Computed values

Crystal  Symmetry  Theory  Static index of refraction (electronic only)  High-frequency relative permittivity  Optical constant n at 589 nm  Long-wavelength Δn  Birefringence at 589 nm  V-number
TlPaF6  R-3m  r2SCAN shifted to the HSE06 gap  1.61  2.58  1.63  0.023  0.024  48
NaMgPSO3·9H2O  P21  r2SCAN+rVV10 shifted to the HSE06 gap  1.54  2.37  1.55  0.030  0.032  55